Calculations on KCrAs2S7 (C2) with MACE-MPA-0 (machine-learned potential) yield a formation energy of -0.36 eV/atom.